formula, space group, system, theory, remark, result
amorphous SiO2/amorphous InGaZnO4 heterostructure, -, "Ga vacancy with added 2 H (charge -1; 2.4 Å into the amorphous InGaZnO4 from the interface; nearest its centre are H at 1.3 Å, H at 1.4 Å and O at 1.6 Å) in a stack", PBEsol on HSE06 geometries, atoms' shifts narrowly missed their lab check; one small model of the interface; includes a wider rearrangement of the stack; atoms move off their sites, initial-state O 1s binding-energy shift caused by the defect (one atom 1.6 Å from the defect's centre) -0.36 eV; initial-state O 1s binding-energy shift caused by the defect (one atom 1.8 Å from the defect's centre) 0.40 eV; initial-state O 1s binding-energy shift caused by the defect (one atom 1.9 Å from the defect's centre) -0.91 eV; initial-state O 1s binding-energy shift caused by the defect (one atom 2.0 Å from the defect's centre) 0.25 eV; initial-state Ga 2p binding-energy shift caused by the defect (one atom 2.2 Å from the defect's centre) -0.07 eV; initial-state Zn 2p binding-energy shift caused by the defect (one atom 2.7 Å from the defect's centre) 0.27 eV
NH-precovered Ru(0001) (7.5 NH per nm²) with adsorbed Ru(CH2CHCHCH2)(CO)3, -, A = 1.59 nm², r²SCAN+rVV10//rev-vdW-DF2, the same calculation in rev-vdW-DF2 missed its lab check on clean surfaces; a ligand is bound by another atom than usual; the layer has a lower arrangement that the search missed, adsorption energy (negative if bound) -3.38 eV
monoclinic HfO2(-111) hydroxylated to 2.3 bridged and 2.3 terminal OH groups/nm², -, "N atom (bonded to 2 H and C, and to Hf of the surface; donating an H bond to O) of intact adsorbed MeNH2, coverage = 0.76/nm2", r²SCAN ΔSCF on r²SCAN+rVV10 geometries, not checked against measurements, core-level N 1s binding-energy shift (relative to N bonded to 2 H and C in gaseous MeNH2) -0.39 eV; initial-state part of the N 1s shift (relative to N bonded to 2 H and C in gaseous MeNH2) 1.45 eV; final-state (screening) part of the N 1s shift (relative to N bonded to 2 H and C in gaseous MeNH2) -1.84 eV
(101) face of alpha-cristobalite SiO2 carrying 4.9 hydroxyls per square nanometre as single silanols, -, "C atom (in C13H17Hf; bonded to 3 H and C; one of 2 alike) of the adsorbed product of the step O-H* + Hf(MeCp)2Me(OMe) → O-Hf(MeCp)2Me* + MeOH, coverage = 0.61/nm2", PBEsol ΔSCF on r²SCAN+rVV10 geometries, not checked against measurements; the product may have lower forms, core-level C 1s binding-energy shift (relative to C bonded to 3 H and C in gaseous Hf(MeCp)2Me(OMe)) -0.37 eV
a-Ga-Zn-O (cation ratio Ga:Zn = 2:1), -, "Zn atom (neighbours O at 1.86, 2.00, 2.09 and 2.29 Å; nearest metal Ga at 2.85 Å; 3.85 Å from the defect) at an O vacancy (charge +2; the missing O was bonded to 2 Ga and 2 Zn; nearest metals Ga at 2.1 Å, Ga at 2.3 Å, Zn at 2.4 Å, Zn at 2.7 Å and Ga at 3.6 Å)", r2SCAN meta-GGA, "not checked against measurements; a learned potential made the glass; without the cell's charged background, about 0.2 eV higher per unit of positive charge; with the core hole its sign may differ", initial-state Zn 1s binding-energy shift (relative to its element's mean in the defect-free film) 0.40 eV; initial-state Zn 1s binding-energy shift (relative to the same atom without the defect) 0.94 eV
"aqueous reaction SiF3-N(SiH3)2 + HF2⁻ (Si–N scission, SiN_x cluster model)", -, "A-type (associative) path, +1 explicit H2O, 1 M etchant", ωB97M-V/SMD//B3LYP-D4, this method missed its lab check; with so few waters the barrier may be far off; ωB97M-V's Si-N barriers are far below those from measured etch rates, "Gibbs energy barrier at 25 °C (largest rise from the reactants or any minimum reached first) 45.9 kJ/mol; log10 of the Eyring rate per bond in s⁻¹ (25 °C, 1 mol/L of etchant) 4.7"
TiTaN2, "I41/amd, No. 141", "Sb interstitial (Sb_i), alloy with an ordered atomic arrangement", r2SCAN meta-GGA, not checked against measurements; it pushes an atom of N off its site, solution energy (against bulk Sb) 12.35 eV
gas-phase decomplexation of tetrahydrofuran from Mo(CO)5(thf), -, thf: tetrahydrofuran, ωB97M-V//ωB97X-D3(BJ), not checked against measurements, bond dissociation energy at 0 K 1.07 eV
AlN(0001) with 0.75 ML F (relative to top-layer Al), -, "ligand transfer F* + Hacac → acac* + HF, which hands acac to a top Al atom (originally bonded to 3 N and 3 F), cell area 1.33 nm²", r²SCAN+rVV10, other bonds change too; the polar slab has an unscreened field; the product has a lower form, zero-point correction to the reaction energy (from the separated reactants to the separated products) -0.10 eV
Pt2Si, "I4/mmm, No. 139", "cleavage along the (110) plane, for a stepped cleave in a cell measuring 5.58 by 5.96 Å", r2SCAN meta-GGA, not checked against measurements, "relaxed work of separation (both faces together, for the lowest structure found in r2SCAN) 3.47 J/m²"
a bilayer of α-In2Se3-type In2Te3 (fourfold side up) on α-In2Se3-type In2Te3 (fourfold side down) in AbBcA BaCcB stacking, -, "sites lettered from the bottom, anions in capitals", DFT-LDA, "not checked against measurements; a layer's own planes slip at some shifts, so it may keep its form only by symmetry", valence band maximum relative to the vacuum above -4.559 eV; conduction band minimum relative to the vacuum above -4.189 eV
amorphous Ga2O3, -, "O atom (bonded to 3 Ga; 3.63 Å from the defect) at an O vacancy holding two H (charge 0; as two H on metals; the missing O was bonded to 3 Ga; nearest metals Ga at 1.9 Å, Ga at 2.2 Å, Ga at 2.6 Å, Ga at 2.7 Å and Ga at 2.9 Å)", HSE06 on r²SCAN geometries, such values missed their lab check; a learned potential made the glass, quadrupole coupling C_Q of ¹⁷O 5.57 MHz
Pbcn-phase HfO2 with Sn substituting 6.25% of the cations, -, "Hf30Sn2O64 SQS supercell, one configuration, matched to the polar phase's (001) plane at -2% biaxial strain, own lowest-energy orientation", HSE06 on r²SCAN+rVV10 geometries, not checked against measurements, calculated band gap (counting any defect levels) 6.19 eV
"cyclo[C(CH3)CH(SiI)CHCHCH]/ScSi(010), Sc/Si termination, axes c < a < b", -, -, rev-vdW-DF2, "an adsorbate has partly split; some starts fell apart, so it may be short-lived", C-Si bond length within the adsorbate 2.01 Å; Si-I bond length within the adsorbate 2.95 Å
surface obtained by adding 1.2 Cl atoms per nm² to bare Al(111), -, "recoil ejection of AlCl from the surface, kick along the outward normal to the group fragment of 1 Al and 1 Cl as a whole, which has 6 Al-Al bonds to the surface and whose Al lies 2.18 Å below the highest atom, 0.83 nm² cell at 0 K, one trajectory after a recoil of 2.819 eV", r²SCAN molecular dynamics, -, gain in potential energy (at 17.19 fs) 0.10 eV; gain in potential energy (at 35.85 fs) 0.45 eV; gain in potential energy (at 57.03 fs) 1.08 eV; gain in potential energy (at 80.34 fs) 1.74 eV; gain in potential energy (at 115.4 fs) 2.17 eV; gain in potential energy (at 162.15 fs) 2.40 eV
Si_Ni defect 4.3 Å beneath the Al-terminated (100) surface of NiAl, -, -, rev-vdW-DF2, this method missed its lab check on pure metals; the clean slab may be magnetic, "substitution energy (Si taken from solid Si, Ni returned to ferromagnetic solid Ni) 2.23 eV"
tetragonal SrTiO3, "I4/mcm, No. 140", "F–Mg defect pair (F_O–Mg_Ti), charge 0, spin 1/2, on the O site with 4 Sr and 2 Ti at a mean 2.49 Å, about C1 symmetry, nucleus: Ti with 6 O at 1.85 to 2.09 Å, 2.02 Å from the atom with the most spin", DD-PBE0 on HSE06 geometries, this charge is never the stable one; some of the distortion may be the host's own, isotropic ⁴⁷Ti hyperfine coupling a 3.46 MHz; axial ⁴⁷Ti hyperfine coupling b (A∥ = a + 2b) -0.25 MHz; quadrupole coupling eQVzz/h of ⁴⁷Ti 16.0 MHz; net spin on the atom (in its Voronoi cell) -0.031 electrons
the reaction SiH2F2* → SiHF2* + H* on Si/Ti-terminated Ti5Si3(0001), -, -, rev-vdW-DF2, not checked against measurements; the program warned about an electronic state, reaction energy (each species adsorbed separately) -0.86 eV
"aluminum and tungsten co-doped ZrO2, monoclinic P21/c polymorph, 6.25% and 3.12% of cation sites respectively", -, "no applied stress, one SQS realization with cell contents Zr29Al2WO64", HSE06 on r²SCAN+rVV10 geometries, not checked against measurements, calculated band gap (counting any defect levels) 3.92 eV
wurtzite BeO, -, "Li–H defect pair (Li_Be–H_i), most stable configuration of each charge state", DD-r²SCAN, not checked against measurements, "relaxation volume (charge +1, Fermi level at the valence band top) 7.0 Å³; relaxation volume (charge +1, Fermi level at the conduction band bottom) 15.1 Å³; slope of the formation energy with tensile biaxial strain in the (001) plane (charge +1, Fermi level at the valence band top) -101 meV/%; slope of the formation energy with tensile strain under uniaxial stress along [100] (charge +1, Fermi level at the valence band top, minimum over orientations) -41 meV/%; slope of the formation energy with tensile strain under uniaxial stress along [100] (charge +1, Fermi level at the valence band top, maximum over orientations) -36 meV/%"
transition state for the gas-phase protolysis reaction Ta(NH2)Br4 + NH3 → Ta(NH2)2Br3 + HBr, -, "singlet PES, step 2/2", ωB97X-D3(BJ), -, magnitude of the imaginary frequency 641 cm-1; total Hirshfeld charge on the first reactant's atoms -0.08 e
H_i (intralayer) in free-standing monolayer 1T-PtS2, -, -, HSE06 hybrid DFT, the same atoms are lower as another defect; not checked against measurements, binding energy of the free neutral atom to the sheet (positive if bound) -0.95 eV
extra Y atom in amorphous SiOₓ with x = 1.5, -, "charge state +1, averaged over cells", DD-PBE0 on r²SCAN geometries, "not checked against measurements; the glass is a bond-switching model; a lower path may be missing; the glass settles at the lowest site, which raises the barrier", barrier to migrate 10 Å from its lowest site 2.66 eV
Si vacancy near the interface of HfO2/SiO2 on Si (110), -, "SiO2/Si(110) interface 1 at the upper face of the Si, 2.8 Å deep in Si, site with Si coordination number 4", TASK, one site in one model; one charge is only metastable; includes a wider rearrangement of the stack; the same calculation in HSE06 missed its lab check, transition level above valence band of Si (+1/0) -0.76 eV
β-Si3N4 (0001) surface without adsorbates, -, "N atom (in C6H18N3Ti; bonded to 2 C and Ti, and to Si of the surface; one of 2 alike) of reacted Ti(NMe2)4 (split into C6H18N3Ti (on N and Si) and C2H6N (on Si)), coverage = 0.67/nm2", r²SCAN+rVV10, "the surface is metastable, as it has a lower form; other products may be lower", shortest bond length N-C 1.48 Å; longest bond length N-C 1.49 Å; bond length N-Ti 2.41 Å; bond length N-Si (to the surface) 1.78 Å; height above the adsorbate-free surface's top heavy atom 1.3 Å
4H-SiC, -, "As–vacancy defect pair (As_Si–V_Si), 4H polytype, charge -3, on the Si site with 4 C at 1.88 to 1.89 Å and the Si site with 4 C at 1.89 to 1.90 Å, atom: As with 4 C at 1.82 to 1.96 Å, part of the defect", r²SCAN ΔSCF, such values missed their lab check, core-level As 3d binding-energy shift (relative to As on Si's site at charge +1) -1.96 eV; initial-state part of the As 3d shift (relative to As on Si's site at charge +1) -1.90 eV; final-state (screening) part of the As 3d shift (relative to As on Si's site at charge +1) -0.06 eV
freestanding (-111)-oriented monoclinic Hf0.5Zr0.5O2 (P21/c) thin film with a thickness of 6 cation layers, -, "Hf and Zr in alternate planes, with 2 H2O taken up on each face, doped with 2 La for Hf and 1 O vacancy per 44 Å² cell, dopants in the outermost cation layer at the face with the higher vacuum level before doping", r²SCAN on r²SCAN+rVV10 geometries, not checked against measurements; includes a lasting rearrangement of the host; sensitive to the arrangement of H, change on doping in the vacuum-level step (face with the higher vacuum level before doping minus face with the lower vacuum level before doping) -0.37 eV
(110) NiF2, -, "reaction Ni(NMe2)* + F* + HNMe2(g) → Ni(NMe2)2* + HF(g) at a top Ni atom (originally bonded to 5 F), cell area 1.20 nm²", HSE06-D3(BJ)//r²SCAN+rVV10, not checked against measurements, reaction energy of the ligand's uptake 1.42 eV
zero-bias junction of w-Zn0.67Mg0.33O(0001) with Al-terminated IrAl(001) on both sides, -, "thickness 8 cation planes, zigzag-chain ordered alloy (minority cation), CsCl-type IrAl electrodes strained to the film's lattice, monodomain", r²SCAN+rVV10, "this method missed its lab check; the electrode is strained by up to 6.2%; an interface reacted; a band edge is near the Fermi level in r2SCAN+rVV10, so carriers may spill into the film; includes any change in the interface's bonding", change in the electron barrier on polarization switching (pointing away from the electrode minus toward it) -0.67 eV; effective screening length -0.034 Å
a-In-Ga-O (cation ratio In:Ga = 2:1), -, "O atom (bonded to 3 In; 3.64 Å from the defect) at an O vacancy holding one H (charge +1; as H on metal; the missing O was bonded to 2 In and 1 Ga; nearest metals In at 1.9 Å, Ga at 2.0 Å, In at 2.5 Å, In at 3.4 Å and In at 3.4 Å)", r2SCAN meta-GGA, "not checked against measurements; a learned potential made the glass; without the cell's charged background, about 0.2 eV higher per unit of positive charge; with the core hole its sign may differ", initial-state O 1s binding-energy shift (relative to its element's mean in the defect-free film) -0.37 eV; initial-state O 1s binding-energy shift (relative to the same atom without the defect) -0.01 eV
HfZrO4, Pc, "W on Hf's site next to a vacancy of O, polar orthorhombic phase, Hf and Zr in alternate (001) planes, charge -2, on the O site with 2 Zr at 2.04 to 2.16 Å and 1 Hf at 2.13 Å, atom: Zr with 6 O at 2.19 to 2.50 Å and 1 W at 2.70 Å, 1.8 Å from the defect", HSE06 ΔSCF on r²SCAN geometries, "such values missed their lab check, which had only other elements; less sure, as charge may have moved towards the hole", core-level Zr 3d binding-energy shift (relative to the perfect crystal) -2.29 eV
Si-Si bond scission of the C-doped Si model cluster SiF3-SiH2CH3 by OH⁻ in water, -, "3 additional explicit water molecules, 1 M etchant, associative mechanism", ωB97M-V/SMD//B3LYP-D4, this method missed its lab check, electronic energy of the first transition state relative to the separated reactants (Si-O forms and 2 H transfers) -18.7 kJ/mol; electronic energy of the first intermediate relative to the separated reactants (adduct) -139.4 kJ/mol; electronic energy of the second transition state relative to the separated reactants (Si-Si breaks) -30.8 kJ/mol; electronic energy of the second intermediate relative to the separated reactants (with the bond broken and a new group on the center) -42.4 kJ/mol; electronic energy of the third transition state relative to the separated reactants (2 H transfers) -31.2 kJ/mol; electronic energy of the product complex relative to the separated reactants -254.2 kJ/mol